Relaxed structures from a DFT study of the reaction Si-O + HBr → Si-Br + H-O of one molecule with one Si-O bond in amorphous SiO2 with one OH group to six Si (modelled as Si36O75H6)

They can include metastable forms, forms that only their symmetry keeps from distorting, and reference structures, such as a clean host or a free molecule. Many lattices were held, and may come from another functional. Learned potentials proposed many of the starting structures, and made any amorphous part.

A cell of the film with the gas or its products, at a minimum along the reaction's path (1 Br, 7 H, 75 O and 36 Si atoms), relaxed in r2SCAN+rVV10:
119
Lattice="12.1212 -0.1404 -0.359 -0.1419 11.7578 -0.3131 -0.3611 -0.3112 11.8695" pbc="T T T"
O 7.893 0.883 -0.202
O 9.215 9.592 -0.215
O 0.357 0.015 0.009
Si 1.87 0.555 0.184
Si 7.554 4.301 0.203
O 10.436 1.38 0.258
O 8.726 3.281 0.629
O 7.854 5.835 0.575
Si 8.928 1.681 0.748
O 1.703 2.062 0.732
Si 2.177 3.597 0.765
O 6.213 3.744 0.899
O 2.476 11.317 0.912
O 3.383 7.625 1.159
Si 9.707 9.228 1.281
O 11.323 9.23 1.296
O 3.67 3.563 1.35
O 1.237 4.558 1.664
O 9.306 7.721 1.701
Si 5.046 4.146 1.917
Si 7.971 6.825 1.85
O 6.77 7.927 1.878
O 4.967 5.745 2.021
O 8.782 1.172 2.267
O 0.394 7.042 2.262
O 9.088 10.314 2.299
Si 2.057 10.921 2.44
Si 3.905 6.872 2.487
O 1.584 9.383 2.629
Si 0.176 8.588 2.68
Si 1.157 5.717 2.794
O 5.714 10.199 2.772
O 0.974 0.146 3.126
O 8.004 5.846 3.136
Si 6.077 8.67 3.135
O 2.658 6.167 3.236
Si 9.231 0.018 3.316
O 5.381 3.515 3.349
O 3.3 11.125 3.424
O 4.688 7.887 3.472
O 5.559 0.929 3.775
O 11.602 8.52 3.783
Si 4.871 11.18 3.751
O 10.727 0.3 3.864
O 0.295 2.511 4.052
O 0.356 5.139 4.065
H 7.924 6.137 4.052
Si 0.138 0.919 4.255
O 3.267 2.284 4.252
Si 4.89 2.321 4.29
O 7.093 8.652 4.386
H 7.437 0.612 4.46
O 8.207 0.03 4.568
H 2.81 1.854 4.988
Si 0.175 3.832 4.979
O 10.808 3.639 5.278
Si 11.112 8.665 5.303
O 5.004 10.78 5.31
O 9.517 8.98 5.401
O 0.792 0.567 5.702
Si 7.972 8.614 5.725
H 5.862 10.654 5.74
O 5.449 2.571 5.777
O 11.442 7.289 6.084
O 1.294 3.878 6.151
O 7.864 7.075 6.24
O -0.169 9.989 6.359
O 4.624 4.978 6.663
Si 0.326 11.469 6.723
Si 10.333 3.987 6.782
O 8.885 4.703 6.797
O 7.302 9.623 6.825
Si 4.805 3.403 6.996
H 5.249 5.603 7.054
O 3.331 2.76 7.313
O 11.46 5.001 7.384
Si 8.42 6.131 7.439
O 11.403 0.278 7.529
Si 11.286 6.597 7.54
Si 1.888 3.464 7.593
O 1.682 11.493 7.608
O 10.321 2.67 7.715
O 9.756 6.836 8.046
O 5.833 3.192 8.218
Si 11.498 1.713 8.268
O 0.84 2.467 8.322
Si 7.126 9.746 8.443
O 7.207 5.963 8.481
O 2.189 4.668 8.642
O 0.246 7.309 8.932
O 3.473 10.171 8.94
O 6.988 11.308 8.91
O 5.786 8.989 8.974
O 8.422 9.023 9.091
Si 2.037 10.878 9.055
H 7.256 5.314 9.206
O 0.848 9.828 9.361
Si 5.606 3.101 9.802
O 11.297 1.513 9.863
Si 4.618 9.603 9.928
O 9.809 11.008 9.874
Si 0.288 8.484 10.042
Si 2.812 4.63 10.135
O 5.6 1.545 10.224
O 4.22 3.827 10.183
O 10.885 8.582 10.159
Si 9.522 9.446 10.192
O 6.876 3.895 10.469
O 2.225 0.202 10.591
Si 6.43 0.202 10.558
H 10.908 3.614 10.717
O 3.057 6.129 10.65
Br 10.503 4.983 10.795
O 5.266 10.823 10.794
Si 10.854 0.36 10.917
O 3.956 8.536 10.923
O 1.789 3.863 11.125
O 1.314 8.052 11.215
Si 2.83 7.508 11.449

A cell of the film after the reaction (1 Br, 7 H, 75 O and 36 Si atoms), relaxed in r2SCAN+rVV10:
119
Lattice="12.1212 -0.1404 -0.359 -0.1419 11.7578 -0.3131 -0.3611 -0.3112 11.8695" pbc="T T T"
O 9.44 9.978 -0.1
O 0.255 0.442 0.101
Si 1.852 0.635 0.227
O 7.53 0.893 0.182
O 6.469 4.582 0.453
Si 2.408 3.657 0.563
Si 8.875 1.591 0.732
Si 8.074 4.595 0.71
O 2.091 2.107 0.845
O 3.971 3.917 0.85
O 2.293 11.208 0.867
O 8.618 3.141 1.038
O 3.496 7.308 1.18
Si 9.817 9.346 1.337
O 1.493 4.701 1.405
O 11.427 9.326 1.436
O 9.353 7.811 1.489
Si 5.329 4.331 1.582
O 8.264 5.483 2.041
O 9.336 0.939 2.118
O 0.455 7.092 2.223
O 6.977 7.813 2.424
Si 2.012 10.941 2.447
O 5.071 5.647 2.466
Si 8.382 7.015 2.495
O 9.136 10.197 2.526
O 5.833 3.187 2.608
Si 1.201 5.713 2.639
Si 3.936 6.774 2.65
Si 0.222 8.589 2.796
O 1.624 9.406 2.82
O 5.699 10.148 2.889
O 0.951 0.213 3.103
O 2.611 6.137 3.339
O 3.311 11.276 3.313
Si 9.381 -0.036 3.399
Si 6.054 8.666 3.433
O 3.474 2.552 3.533
O 4.621 7.903 3.584
O 5.653 0.909 3.725
O 0.204 4.959 3.655
Si 5.073 2.425 3.809
Si 4.844 11.224 3.756
O 11.589 8.404 3.876
O 8.979 6.93 4.005
O 10.814 0.147 4.13
H 7.385 0.623 4.183
H 2.881 2.45 4.29
H 9.204 6.039 4.306
Si 0.211 0.805 4.399
O 0.288 2.418 4.36
O 8.24 0.267 4.486
O 6.892 8.868 4.788
Si 0.038 3.931 4.867
O 10.651 3.928 5.12
O 5.42 2.983 5.277
O 4.855 10.926 5.343
Si 11.048 8.586 5.389
O 9.511 9.116 5.553
O 1.025 0.241 5.676
H 5.689 10.797 5.816
O 1.125 4.312 5.999
Si 7.98 8.748 5.955
O 11.213 7.173 6.176
O 7.839 7.246 6.54
O -0.085 9.773 6.483
O 3.162 2.906 6.686
Si 4.745 3.319 6.706
Si 10.215 4.004 6.685
Si 0.408 11.281 6.729
O 8.769 4.745 6.802
O 4.848 4.906 6.998
O 7.434 9.773 7.11
O 11.419 0.21 7.292
Si 1.808 3.589 7.275
O 10.237 2.552 7.372
O 11.325 4.903 7.477
H 5.614 5.269 7.47
Si 8.368 6.137 7.556
Si 11.193 6.505 7.651
O 1.662 11.339 7.741
O 5.477 2.426 7.842
Si 11.483 1.682 7.948
O 0.774 2.491 7.873
O 9.7 6.705 8.289
O 2.199 4.625 8.453
O 7.124 5.755 8.552
Si 7.202 9.723 8.708
O 0.2 7.225 8.983
H 6.781 6.464 9.119
O 5.845 8.898 9.128
O 3.477 10.051 9.077
Si 2.039 10.766 9.192
O 7.065 11.226 9.306
Si 5.499 2.662 9.448
O 8.451 8.913 9.364
O 11.359 1.521 9.546
H 7.246 4.052 9.469
O 0.897 9.699 9.602
O 10.101 10.882 9.638
O 4.272 3.657 9.804
O 6.957 3.219 9.878
Si 2.874 4.458 9.914
Si 4.608 9.443 10.056
O 5.34 1.264 10.244
Si 0.322 8.317 10.177
Si 9.676 9.457 10.274
O 10.94 8.448 10.359
O 2.19 0.174 10.635
Si 10.818 0.471 10.646
O 3.137 5.899 10.592
Si 6.275 0.082 10.819
O 1.829 3.643 10.853
O 3.98 8.292 10.967
O 5.183 10.623 11.009
Br 9.021 5.215 11.074
O 1.355 7.745 11.281
O 9.679 1.189 11.505
Si 2.885 7.223 11.476

A cell of the film with the gas or its products, at a minimum along the reaction's path (1 Br, 7 H, 75 O and 36 Si atoms), relaxed in r2SCAN+rVV10:
119
Lattice="11.7475 0.0264 -0.0917 0.0264 11.8436 -0.0586 -0.0916 -0.0584 12.0127" pbc="T T T"
Si 2.741 6.463 0.102
Si 5.57 10.473 0.134
O 9.097 10.805 0.342
O 9.56 5.92 0.448
Si 9.95 7.47 0.367
O 1.901 7.808 0.456
O 0.459 9.999 0.481
O 1.952 5.144 0.565
Si 9.481 0.496 0.654
Si 9.967 4.39 0.759
O 4.209 6.648 0.764
O 11.095 0.524 0.853
O 4.946 9.231 0.945
O 5.936 11.755 1.039
Si 2.669 1.587 1.132
O 1.932 0.165 1.319
Si 0.517 11.312 1.413
O 11.374 4.357 1.534
O 1.7 2.759 1.647
O 8.805 3.717 1.674
Si 1.232 4.292 1.722
Si 4.764 7.833 1.723
O 10.432 8.046 1.79
O 8.858 1.098 2.025
O 4.034 1.579 1.985
O 6.558 2.285 2.097
Si 5.534 1.031 2.204
O 6.187 7.396 2.381
Si 8.121 2.477 2.463
O 7.326 9.692 2.682
O 3.623 8.042 2.857
O 0.323 10.903 2.961
O 1.673 4.98 3.109
H 7.759 10.415 3.172
Si 10.186 7.786 3.357
Si 7.161 8.242 3.372
O 8.605 7.553 3.628
O 5.674 0.324 3.653
O 10.992 6.457 3.781
O 8.256 2.671 4.089
Si 3.285 8.819 4.22
O 10.79 9.038 4.168
O 1.705 9.084 4.346
Si 0.34 9.982 4.284
O 4.158 10.162 4.287
O 2.21 2.9 4.603
Si 1.888 4.488 4.621
H 8.313 0.968 4.745
O 6.993 4.817 4.672
O 6.436 8.321 4.819
Si 4.816 11.544 4.787
Br 8.932 11.52 4.909
O 4.892 2.749 4.952
H 5.179 3.672 4.964
O 9.675 4.608 5.042
O 3.517 0.634 5.211
Si 8.238 3.906 5.167
Si 10.903 5.622 5.16
O 3.16 5.209 5.302
H 6.659 5.519 5.262
Si 3.438 2.229 5.422
H 3.253 6.176 5.384
O 3.863 7.855 5.431
O 0.52 4.747 5.466
O 0.207 10.892 5.602
Si 5.41 7.915 5.983
O 5.786 11.313 6.061
O 10.692 6.692 6.347
O 5.86 6.444 6.505
O 8.07 3.518 6.745
H 0.21 3.366 6.936
O 3.052 2.518 6.978
O 5.497 8.963 7.185
Si 0.037 10.764 7.205
O 11.354 2.926 7.439
Si 6.145 10.439 7.377
O 5.019 4.152 7.463
O 1.146 9.689 7.649
O 7.724 10.244 7.593
O 10.337 10.24 7.577
O 0.31 0.348 7.925
Si 5.67 5.568 7.873
Si 10.142 6.737 7.868
Si 3.622 3.581 8.034
O 9.048 7.953 7.996
Si 8.301 4.234 8.199
O 9.535 5.269 8.181
O 2.3 7.441 8.234
Si 9.036 9.568 8.248
O 2.61 4.832 8.281
Si 0.048 1.783 8.605
O 7.064 5.228 8.563
O 5.488 11.139 8.676
O 4.668 6.382 8.832
O 11.393 7.002 8.836
Si 1.974 8.925 8.775
Si 3.047 6.23 8.969
O 3.412 9.613 8.992
O 3.083 0.346 9.334
O 8.423 3.108 9.355
O 1.325 2.232 9.492
O 3.868 2.853 9.455
Si 4.111 10.956 9.508
O 10.575 1.647 9.554
H 11.22 7.16 9.783
O 9.007 9.878 9.843
Si 2.782 1.78 10.003
O 1.197 8.995 10.191
Si 9.462 2.427 10.399
O 2.733 6.272 10.528
O 4.36 10.887 11.091
Si 8.335 9.717 11.304
O 6.75 9.954 11.267
O 8.835 1.324 11.416
O 10.065 3.59 11.351
O 11.127 7.706 11.393
O 2.908 1.762 11.593
Si 0.715 8.621 11.669
O 8.58 8.205 11.826

A cell of the film after the reaction (1 Br, 7 H, 75 O and 36 Si atoms), relaxed in r2SCAN+rVV10:
119
Lattice="11.7475 0.0264 -0.0917 0.0264 11.8436 -0.0586 -0.0916 -0.0584 12.0127" pbc="T T T"
Si 2.731 6.392 0.075
Si 5.501 10.366 0.072
O 9.144 10.673 0.139
O 9.655 5.743 0.206
Si 10.017 7.307 0.262
O 1.91 7.74 0.447
Si 9.503 0.358 0.474
O 0.481 9.921 0.498
O 1.964 5.079 0.589
Si 10.094 4.268 0.697
O 4.203 6.613 0.725
O 11.097 0.424 0.782
O 5.881 11.701 0.902
O 4.831 9.231 0.999
Si 2.622 1.544 1.151
O 1.909 0.118 1.392
Si 0.504 11.236 1.415
O 8.833 3.578 1.463
O 11.39 4.372 1.64
O 1.688 2.724 1.713
O 10.516 7.72 1.739
Si 4.7 7.793 1.726
O 8.779 0.898 1.81
Si 1.255 4.27 1.785
O 4.026 1.542 1.94
O 6.556 2.214 1.967
Si 5.519 0.972 2.088
Si 8.148 2.33 2.225
O 6.148 7.417 2.352
O 7.428 9.74 2.8
O 3.575 7.925 2.893
O 0.259 10.8 2.946
H 6.884 10.508 3.038
O 1.728 4.981 3.15
Si 10.158 7.587 3.307
Si 7.14 8.246 3.342
O 5.682 0.177 3.507
O 8.556 7.493 3.467
O 8.469 2.426 3.828
O 10.791 6.229 3.886
O 10.806 8.837 4.087
H 8.7 1.564 4.214
Si 3.274 8.753 4.241
O 4.117 10.118 4.191
Si 0.285 9.862 4.258
O 1.694 9.036 4.404
O 2.272 2.932 4.681
Si 1.961 4.519 4.672
Si 4.761 11.512 4.673
O 4.968 2.649 4.754
O 6.448 8.265 4.802
H 5.63 3.354 4.903
O 7.071 4.255 4.975
O 3.491 0.634 5.083
O 9.81 4.166 5.167
O 3.241 5.233 5.337
Si 10.846 5.39 5.26
Si 3.558 2.23 5.373
H 6.722 5.042 5.439
H 3.331 6.198 5.434
O 0.605 4.788 5.526
O 3.912 7.856 5.479
O 0.023 10.807 5.531
Si 8.394 3.643 5.749
O 5.717 11.293 5.949
Si 5.478 7.872 6.013
Br 8.359 1.543 6.532
O 10.509 6.376 6.483
O 5.946 6.424 6.595
H 0.407 3.547 6.939
O 3.362 2.5 6.964
Si -0.03 10.842 7.145
O 8.257 4.399 7.192
O 5.608 8.962 7.177
Si 6.113 10.495 7.294
O 11.503 3.156 7.429
O 7.708 10.485 7.458
O 8.913 8.118 7.609
O 1.071 9.782 7.644
O 10.271 10.442 7.616
O 0.301 0.488 7.69
O 5.218 4.197 7.743
Si 10.052 6.976 7.897
Si 3.769 3.567 8.088
Si 5.716 5.707 8.056
Si 8.946 9.675 8.102
O 2.694 4.794 8.225
O 2.136 7.399 8.223
Si 0.037 1.871 8.478
O 11.273 7.702 8.649
O 5.423 11.171 8.588
Si 8.34 4.761 8.747
Si 1.893 8.926 8.711
O 4.563 6.548 8.797
O 3.371 9.582 8.792
O 9.559 5.811 8.924
Si 2.978 6.228 8.929
O 6.985 5.614 9.038
O 3.013 0.294 9.334
O 10.451 1.73 9.277
Si 4.05 10.897 9.406
O 1.258 2.177 9.496
O 3.824 2.8 9.509
H 11.217 7.592 9.62
O 8.467 3.46 9.704
O 8.827 9.704 9.714
Si 2.714 1.728 10.005
O 1.297 9.034 10.215
Si 9.548 2.449 10.38
O 2.661 6.179 10.496
O 4.322 10.712 10.978
Si 8.293 9.541 11.222
O 8.904 1.241 11.259
O 11.177 7.669 11.306
O 6.705 9.745 11.309
O 10.425 3.337 11.417
O 2.8 1.688 11.599
Si 0.757 8.579 11.651
O 8.629 8.063 11.788

A cell of the film with the gas or its products, at a minimum along the reaction's path (1 Br, 7 H, 75 O and 36 Si atoms), relaxed in r2SCAN+rVV10:
119
Lattice="11.6697 0.0801 -0.1627 0.0801 11.7104 -0.3259 -0.1618 -0.3244 12.2447" pbc="T T T"
O 9.557 11.629 -0.341
O 7.962 6.856 -0.159
O 1.974 2.766 -0.046
H 4.003 6.987 0.014
Si 1.961 4.364 0.123
O 1.398 8.571 0.219
Si 1.688 1.222 0.298
O 0.122 0.973 0.438
Si 5.357 2.511 0.459
O 9.591 2.482 0.603
O 6.951 2.62 0.633
O 4.878 0.978 0.757
Si 10.295 1.028 0.847
Si 8.253 7.029 1.412
O 4.607 3.482 1.501
O 2.415 0.77 1.677
O 2.24 4.736 1.668
O 9.662 6.269 1.748
Si 1.211 8.583 1.826
O 4.298 10.567 1.87
Si 3.967 0.422 2.001
O 8.448 8.547 1.993
O 6.997 6.358 2.205
O 0.499 7.169 2.206
O 0.277 9.848 2.195
O 10.296 0.738 2.43
Si 3.65 4.433 2.4
O 4.41 5.821 2.61
O 2.631 8.666 2.609
Si 10.857 6.688 2.784
O 5.249 8.282 2.75
Si 4.061 9.352 2.914
Si 5.654 6.744 3.02
H 0.408 10.393 2.984
O 4.373 1.193 3.339
Si 8.971 8.783 3.527
O 11.235 5.386 3.643
O 3.319 3.645 3.758
O 10.289 7.864 3.753
Si 10.694 1.239 3.905
O 11.047 2.813 3.895
O 9.259 10.309 3.919
Si 3.839 2.264 4.409
O 4.122 9.928 4.433
O 0.369 0.337 4.538
O 7.845 8.26 4.545
Si 10.707 4.218 4.602
O 5.914 6.508 4.605
O 9.111 4.329 4.939
O 7.034 -0.058 4.984
O 9.499 1.003 4.968
Si 8.667 11.402 4.972
O 2.612 1.641 5.233
O 5.137 2.577 5.288
Si 6.992 7.319 5.508
H 6.321 -0.017 5.636
Si 1.453 0.641 5.718
Si 3.725 10.401 5.92
O 2.193 10.947 5.864
O 11.477 4.344 6.028
Si 8.317 4.7 6.311
O 7.904 6.254 6.293
O 8.893 10.957 6.522
O 7.051 3.762 6.573
O 6.279 8.289 6.552
O 4.606 -0.065 6.729
Si 5.509 3.321 6.654
O 4.517 4.596 6.807
O 0.71 1.39 6.924
O 3.908 9.213 7.002
Si 10.962 4.546 7.548
O 9.338 4.533 7.569
Si 5.133 8.369 7.672
O 11.163 10.284 7.672
O 5.313 2.239 7.842
Si 9.847 11.224 7.798
O 1.09 8.074 7.927
O 2.365 5.687 8.004
Si 4.793 0.75 8.149
O 10.194 1.081 8.123
Si 3.966 5.456 8.06
O 4.639 6.907 8.101
O 11.459 5.926 8.181
Si -0.014 1.673 8.331
O 11.515 3.335 8.462
Si 1.191 6.609 8.618
Si 0.645 9.444 8.678
O 1.949 10.389 8.792
O 5.794 9.08 8.948
O 5.907 -0.023 9.016
O 3.392 0.799 8.96
H 8.201 5.585 9.077
O 9.144 10.926 9.21
O 4.355 4.533 9.315
O 0.857 1.077 9.534
O 7.377 5.741 9.56
Si 2.155 0.126 9.755
Si 5.876 10.461 9.761
O 1.348 6.827 10.217
O 0.107 9.103 10.175
O 4.504 10.544 10.592
Si 8.477 11.47 10.573
O 8.07 1.361 10.768
O 7.136 10.59 10.76
Si 4.471 4.213 10.869
H 0 4.371 11.09
Si 7.285 5.337 11.119
Si 0.419 7.824 11.137
O 4.753 2.632 11.196
O 10.662 7.234 11.345
H 4.476 11.174 11.33
O 2.219 0.044 11.365
O 8.176 3.989 11.389
O 3.059 4.642 11.535
O 5.732 5.017 11.488
Br 4.293 7.884 11.679
O 0.366 4.654 11.939
H 10.703 6.433 11.888
Si 8.116 2.482 11.954

A cell of the film after the reaction (1 Br, 7 H, 75 O and 36 Si atoms), relaxed in r2SCAN+rVV10:
119
Lattice="11.6697 0.0801 -0.1627 0.0801 11.7104 -0.3259 -0.1618 -0.3244 12.2447" pbc="T T T"
O 9.473 11.553 -0.395
H 11.173 6.511 -0.282
O 8.021 6.772 -0.106
O 1.648 8.485 0.128
O 0.176 0.552 0.326
Si 1.697 1.06 0.348
Si 1.534 4.221 0.349
H 10.939 4.221 0.404
O 9.794 2.362 0.531
O 11.688 4.833 0.467
O 1.685 2.637 0.587
Si 5.5 2.817 0.632
O 7.121 2.868 0.639
Si 10.362 0.838 0.768
O 4.965 1.287 0.851
O 2.499 4.917 1.437
O 2.549 0.347 1.513
Si 8.268 6.976 1.472
Si 1.39 8.608 1.734
O 4.911 3.698 1.837
O 9.708 6.291 1.828
O 4.695 10.673 1.911
Si 4.103 0.465 1.976
O 8.411 8.504 2.048
O 0.389 9.852 1.996
O 0.653 7.225 2.205
O 6.997 6.3 2.255
O 10.369 0.639 2.368
Si 3.69 4.572 2.451
O 2.804 8.845 2.495
O 5.389 8.326 2.739
H 0.533 10.476 2.72
Si 10.975 6.765 2.755
O 4.344 5.951 2.919
Si 4.255 9.454 2.886
Si 5.697 6.785 3.105
O 4.118 1.242 3.376
Si 9.03 8.801 3.534
O 11.333 5.471 3.647
O 10.947 2.87 3.686
O 3.09 3.699 3.68
O 10.427 7.991 3.68
Si 10.719 1.27 3.811
O 9.215 10.36 3.85
Si 3.677 2.383 4.412
O 4.244 9.971 4.43
O 0.433 0.46 4.468
Si 10.707 4.255 4.483
O 6 6.623 4.687
O 8.041 8.246 4.673
O 9.118 4.456 4.843
O 9.546 1.033 4.901
Si 8.671 11.464 4.913
O 7.049 0.11 4.96
O 5.013 2.743 5.226
O 2.541 1.806 5.403
H 6.344 0.03 5.617
Si 7.084 7.383 5.607
Si 1.437 0.68 5.736
O 2.249 10.988 5.782
O 11.488 4.212 5.906
Si 3.773 10.428 5.898
Si 8.322 4.704 6.244
O 7.889 6.245 6.41
O 7.077 3.716 6.461
O 8.872 10.976 6.455
Si 5.512 3.363 6.614
O 6.373 8.383 6.632
O 4.647 -0.061 6.782
O 4.636 4.691 6.899
O 0.565 1.205 6.972
O 3.926 9.222 6.975
Si 11 4.516 7.416
O 9.374 4.479 7.466
Si 5.176 8.458 7.705
O 5.297 2.268 7.798
O 2.413 5.871 7.797
O 11.034 10.338 7.82
Si 9.697 11.257 7.814
O 11.5 5.939 7.947
O 1.019 8.182 7.911
Si 3.979 5.572 8.074
Si 4.645 0.839 8.16
O 10.009 1.128 8.151
Si 11.496 1.745 8.161
O 4.73 6.988 8.186
O 11.517 3.335 8.363
Si 1.18 6.668 8.459
O 3.121 0.976 8.716
Si 0.561 9.496 8.748
H 8.887 5.58 8.892
O 1.844 10.482 8.863
O 5.773 9.232 8.971
O 8.87 10.941 9.157
O 5.484 0.128 9.331
O 4.107 4.693 9.422
O 0.612 1.091 9.601
Si 2.003 0.294 9.662
O 8.757 6.071 9.719
Si 5.633 10.502 9.949
O 1.37 6.753 10.088
O 0.104 9.021 10.237
O 6.508 4.875 10.427
H 1.738 5.097 10.721
O 8.051 1.401 10.797
Si 4.957 4.637 10.781
O 4.334 10.216 10.843
Si 8.244 -0.224 10.904
Si 7.97 5.379 10.926
O 6.946 10.709 10.868
O 1.84 4.199 11.085
Si 0.529 7.731 11.136
H 3.741 10.931 11.125
O 2.364 0.357 11.24
O 8.684 3.995 11.445
O 4.787 3.183 11.499
O 10.894 7.051 11.523
Si 8.3 2.515 11.958
Br 4.367 6.404 11.958

A cell of the film with the gas or its products, at a minimum along the reaction's path (1 Br, 7 H, 75 O and 36 Si atoms), relaxed in r2SCAN+rVV10:
119
Lattice="11.7475 0.0264 -0.0917 0.0264 11.8436 -0.0586 -0.0916 -0.0584 12.0127" pbc="T T T"
Si 2.774 6.447 0.152
Si 5.584 10.46 0.185
Si 9.97 7.446 0.409
O 9.127 10.781 0.377
O 9.579 5.896 0.485
O 1.932 7.79 0.507
O 0.489 9.978 0.534
O 1.99 5.127 0.62
Si 9.507 0.474 0.694
Si 9.991 4.367 0.8
O 4.244 6.64 0.809
O 11.121 0.503 0.891
O 4.959 9.23 1.012
O 5.95 11.75 1.077
Si 2.692 1.572 1.18
O 1.958 0.148 1.375
Si 0.542 11.296 1.46
O 11.399 4.354 1.577
O 1.715 2.741 1.686
O 8.832 3.682 1.704
Si 1.256 4.277 1.769
Si 4.784 7.824 1.777
O 10.431 8.026 1.837
O 4.057 1.577 2.031
O 8.881 1.067 2.064
O 6.587 2.263 2.159
Si 5.554 1.019 2.254
O 6.212 7.403 2.435
Si 8.155 2.449 2.519
O 7.365 9.697 2.762
O 3.636 8.012 2.908
O 0.34 10.888 3.009
O 1.695 4.957 3.16
H 7.757 10.441 3.252
Si 10.197 7.769 3.405
Si 7.18 8.242 3.435
O 5.671 0.29 3.692
O 8.618 7.539 3.693
O 11.012 6.448 3.833
O 8.319 2.65 4.126
O 10.792 9.03 4.212
Si 3.292 8.793 4.268
Si 0.351 9.964 4.328
O 4.155 10.14 4.329
O 1.709 9.057 4.394
O 2.22 2.875 4.656
Si 1.893 4.461 4.674
O 6.965 4.729 4.74
Si 4.816 11.521 4.83
O 6.448 8.318 4.879
Br 8.891 11.777 4.942
O 4.904 2.707 4.995
H 5.249 3.611 5.01
O 9.653 4.637 5.101
Si 8.253 3.858 5.215
Si 10.91 5.61 5.21
O 3.518 0.608 5.265
H 6.651 5.453 5.312
O 3.153 5.186 5.372
H 3.248 6.154 5.446
Si 3.452 2.206 5.473
O 0.514 4.71 5.504
O 3.873 7.834 5.481
H 9.214 10.533 5.555
O 0.211 10.873 5.648
Si 5.42 7.89 6.034
O 5.784 11.276 6.103
O 10.732 6.683 6.402
O 5.871 6.418 6.546
O 8.105 3.478 6.799
O 3.067 2.496 7.03
H 0.235 3.337 6.97
O 5.511 8.93 7.244
Si 0.054 10.74 7.252
Si 6.158 10.409 7.415
O 11.387 2.9 7.484
O 5.039 4.126 7.508
O 7.748 10.208 7.591
O 10.335 10.223 7.593
O 1.145 9.651 7.698
Si 5.692 5.541 7.915
Si 10.171 6.713 7.919
O 0.331 0.316 7.981
O 9.073 7.928 8.046
Si 3.641 3.562 8.081
Si 8.329 4.209 8.242
O 9.565 5.245 8.227
O 2.629 4.812 8.33
O 2.326 7.42 8.284
Si 9.046 9.541 8.29
O 7.092 5.207 8.596
Si 0.073 1.759 8.651
O 5.527 11.105 8.728
Si 1.993 8.902 8.821
O 4.693 6.351 8.881
O 11.416 6.985 8.893
Si 3.072 6.207 9.019
O 3.425 9.605 9.019
O 3.124 0.334 9.371
O 8.445 3.094 9.409
O 1.348 2.202 9.542
O 3.888 2.841 9.507
Si 4.139 10.936 9.548
O 10.595 1.625 9.592
H 11.244 7.134 9.842
O 9.003 9.871 9.875
Si 2.81 1.76 10.05
O 1.226 8.976 10.242
Si 9.488 2.408 10.443
O 2.76 6.255 10.578
O 4.376 10.856 11.133
Si 8.351 9.698 11.347
O 6.767 9.929 11.327
O 10.104 3.566 11.393
O 11.157 7.684 11.449
O 8.862 1.302 11.457
O 2.933 1.734 11.639
Si 0.744 8.6 11.722
O 8.607 8.182 11.851

A cell of the film with the gas or its products, at a minimum along the reaction's path (1 Br, 7 H, 75 O and 36 Si atoms), relaxed in r2SCAN+rVV10:
119
Lattice="11.7475 0.0264 -0.0917 0.0264 11.8436 -0.0586 -0.0916 -0.0584 12.0127" pbc="T T T"
Si 2.805 6.605 0.054
Si 5.718 10.587 0.108
O 2.087 8.049 0.22
O 9.195 10.842 0.293
O 0.542 10.142 0.387
Si 10.021 7.531 0.479
O 9.632 5.986 0.645
O 4.312 6.794 0.633
Si 9.511 0.536 0.687
O 1.943 5.445 0.738
O 11.133 0.627 0.829
Si 10.009 4.427 0.861
O 5.04 9.39 0.942
O 6.176 11.818 1.044
Si 2.741 1.64 1.106
Si 0.533 11.403 1.394
O 1.941 0.284 1.469
O 1.927 2.935 1.585
O 11.454 4.333 1.56
Si 4.805 7.962 1.647
O 8.897 3.698 1.792
Si 1.307 4.402 1.772
O 4.162 1.577 1.862
O 10.465 8.158 1.898
O 8.933 1.054 2.112
Si 5.637 1.042 2.214
O 6.661 2.288 2.277
O 6.187 7.542 2.392
Si 8.245 2.443 2.602
O 3.558 8.136 2.675
O 0.226 10.908 2.902
O 7.485 9.831 2.963
O 1.668 4.988 3.224
H 6.942 10.611 3.161
Si 10.154 7.865 3.45
Si 7.14 8.337 3.454
O 5.655 0.177 3.599
O 8.571 7.604 3.658
O 10.97 6.548 3.91
Si 3.206 8.775 4.102
O 8.445 2.643 4.202
O 1.633 9.081 4.247
Si 0.306 10.033 4.242
O 10.734 9.122 4.295
O 4.105 10.087 4.304
O 2.134 2.808 4.643
Si 1.797 4.396 4.707
O 4.847 2.679 4.821
O 6.867 4.604 4.75
Si 4.801 11.461 4.784
H 5.311 3.53 4.886
O 6.346 8.311 4.86
O 3.523 0.575 5.205
O 9.501 4.838 5.189
H 6.562 5.383 5.25
O 3.749 7.672 5.203
Si 8.228 3.855 5.257
Si 10.86 5.669 5.262
Si 3.435 2.18 5.395
H 3.19 6.06 5.36
O 0.376 4.628 5.476
O 3.027 5.101 5.471
O 0.297 10.991 5.556
Si 5.225 7.843 5.91
O 5.83 11.184 6.002
O 5.753 6.423 6.484
O 10.847 6.716 6.508
O 8.075 3.445 6.823
H 0.105 3.236 6.902
H 10.794 8.85 6.905
O 3.114 2.468 6.961
O 5.013 8.955 7.042
Si 0.227 10.738 7.142
O 10.62 9.722 7.327
Si 6.011 10.223 7.307
O 11.275 2.708 7.353
O 5.055 4.114 7.486
O 1.451 9.765 7.531
Br 8.79 0.097 7.625
O 7.425 9.48 7.55
Si 5.662 5.559 7.868
Si 3.647 3.542 8.024
Si 10.221 6.653 8.025
O 0.178 0.178 8.117
O 9.221 7.922 8.135
Si 8.291 4.213 8.241
O 9.57 5.189 8.199
Si 8.936 9.591 8.185
O 2.625 4.788 8.269
O 2.312 7.436 8.261
O 7.087 5.276 8.522
Si -0.016 1.712 8.64
O 5.474 11.008 8.611
Si 2.034 8.934 8.789
O 4.663 6.349 8.85
Si 3.042 6.185 8.967
O 11.472 6.736 9.03
O 3.09 0.267 9.276
O 3.435 9.515 9.32
O 1.353 2.176 9.36
O 3.877 2.789 9.439
O 8.384 3.136 9.44
Si 4.162 10.932 9.546
O 10.632 1.761 9.713
O 9.073 9.869 9.791
Si 2.778 1.709 9.937
H 11.305 6.996 9.953
O 0.981 9.07 10.016
Si 9.444 2.502 10.486
O 2.711 6.157 10.522
O 4.529 11.102 11.099
O 6.849 9.98 11.232
Si 8.436 9.74 11.267
O 10.011 3.707 11.408
O 8.817 1.41 11.512
O 2.83 1.668 11.53
O 11.216 7.734 11.52
Si 0.737 8.746 11.577
O 8.675 8.248 11.857
